First-principles data

[r2SCAN+rVV10 shifted to the HSE06 gap] KMgIrCl6 (P-31c): direct absorption edge (α = 1 μm⁻¹) = 3.93 eV, computed absorption edge offset above E_g = 0.03 eV, direct absorption edge (α = 10 μm⁻¹) = 4.04 eV, direct-transition absorption coefficient α(589 nm) = 0.00 per μm, η_max of an ideal 0.5 μm thick solar cell (direct transitions only) = 0.1 %
[r²SCAN] Ga6CuPd2 (P-3m1): unscreened free-electron (Drude) plasma energy = 7.31 eV, minimum Drude plasma frequency over polarization directions = 6.07 eV, lowest-energy plasmon = 14.64 eV, −ε_1/ε_2 at 633 nm = 0.90, solar absorptance at zero transmittance = 23 %, T_vis of a 10 nm film = 26 %
[r2SCAN shifted to the HSE06 gap] TiMgGd2O6 (P2_1/c): index of refraction at 589 nm for light polarized 18° from the c-axis = 2.11, real part of the refractive index for E ∥ b at 589 nm = 2.15, refractive index n at 16° from [100] (λ = 589 nm) = 2.15
[r2SCAN + SOC] Hf2K2O5 (Pnna): hole-band spin splitting = 0.00 meV, α (VB spin splitting) = 0.00 eV Å, conduction-electron spin splitting = 0.00 meV, conduction-band spin-splitting coefficient α = 0.00 eV Å
[r2SCAN+rVV10] SnMgK2S4 (I-4): mean Bader charge on potassium atoms = 0.83 e, mean Bader charge on magnesium atoms = 1.67 e, mean Bader charge on tin atoms = 1.60 e, mean Bader charge on sulfur atoms = -1.23 e
[r²SCAN] BiRa2CsO5 (Immm): n-type DOS effective mass = 0.59 m_0, electron effective density of states (Nc) at room temperature = 1.1e+19 cm⁻³, CB1–CB2 separation = 2.51 eV, hole effective mass = 2.5 m_0, density of states effective mass of holes = 5.5 m_0, N_V (300 K) = 3.2e+20 cm⁻³
[r2SCAN+rVV10] EuSr3Cl8 (I4/mmm): Eu magnetic moment = 6.90 μB
[r²SCAN] Zn2AuMg3 (Cmmm): ε″ (interband, 3 eV) = 6.6, ε″ (interband, 5 eV) = 2.1